Calculated properties

PET-OMat-S (machine-learned potential) predicts that tetragonal TiNiAl₂ intermetallic (space group P4/mmm) has a formation energy of -0.55 eV per atom.

r2SCAN+rVV10 predicts that tetragonal zirconium nickel zinc silicide (ZrNiZnSi₂) (space group I4̄m2) has a formation energy of -0.58 eV per atom.